Simulation summary

Compound & Case & Method & Remark & log10 of net reaction events per site per second at 150 °C, disregarding competing reactions & log10 of net reaction events per site per second at 250 °C, disregarding competing reactions & log10 of net reaction events per site per second at 350 °C, disregarding competing reactions \\
\hline
methyl-functionalized amorphous SiO$_2$ (model of SiOCH) with 2.8 Si-CH$_3$/nm² and 1.4 OH/nm² & reaction Ru(tmm)(CO)3 → Ru(tmm)(CO)2* + CO (Ru(tmm)(CO)3 = tricarbonyl(trimethylenemethane)ruthenium) at a full inhibitor layer of (dimethylamino)trimethylsilane (bound by SiMe3(NMe2) + H* → SiC3H9* + C2H7N; 0.7 per nm²), in-plane cell area 1.45 nm², pressure of the gas 10 Pa & transition-state theory on optB88-vdW//r²SCAN+rVV10 & not checked against measurements; one patch of a glass that a learned potential made; the slab may have a lower form; with estimated vibrations & -14.3 & -11.7 & -9.9 \\
clean ruthenium (0001) surface & reaction CoCp(CO)2 → Co(C5H5)(CO)* + CO* (CoCp(CO)2 = dicarbonyl(cyclopentadienyl)cobalt) at a full inhibitor layer of aniline (bound by aniline → C6H6N* + ½ H2; 1.9 per nm²), in-plane cell area 1.57 nm², pressure of the gas 10 Pa & transition-state theory on r²SCAN+rVV10 & not checked against measurements; the product can fall back, so it assumes a further step that takes 1 s; with estimated vibrations & 4.2 & 3.8 & 3.3 \\
a-Si$_3$N$_4$ with 4.3 NH$_2$/nm² and 4.3 NH/nm² & reaction N-H* + HfCp(NMe2)3 → N-Hf(C5H5)(NMe2)2* + HNMe2 (HfCp(NMe2)3 = (cyclopentadienyl)tris(dimethylamido)hafnium) at a full inhibitor layer of benzenethiol (bound by PhSH + NH2* → C6H5S* + NH3; 3.4 per nm²), less one molecule per cell,, in-plane cell area 1.16 nm², pressure of the gas 10 Pa & transition-state theory on ωB97M-V//r²SCAN+rVV10 & not checked against measurements; its edge-sharing tetrahedra may be unusually reactive; one patch of a glass that a learned potential made; the slab has a lower form; with estimated vibrations & -14.6 & -12.8 & -11.6 \\